Simulation summary

rigid-ion Morse (force field) predicts that rhombohedral Ca1 O2 Sr1 (R-3m, #166) (at a pressure of 4 GPa) (remark: without LO-TO splitting) has a highest zone-center phonon of 537 cm⁻¹.
MACE-MPA-0 (machine-learned potential) gives trigonal Cd4 Hg2 S1 Te5 (P3m1, #156) (+2% axial strain in the [0001] direction) an energy relative to the unstrained cell of 2.151 meV/atom and a uniaxial stress, positive in tension of 0.993 GPa.
HSE03 predicts that trigonal Al2 In1 N4 Sc1 (P3m1, #156) (at a pressure of 3 GPa) has a calculated smallest direct gap of 2.548 eV.
PBEsol predicts that tetragonal Cu2 P1 S2 Sc1 (I4/mmm, #139) (-2% axial strain in the [100] direction) (remark: doubtful) has a uniaxial stress, positive in tension of -1.895 GPa.